formula & space group & theory & formation energy [eV per atom] \\
\hline
Ga3Bi3Te4Se2 & P-1 & r²SCAN & -0.2 \\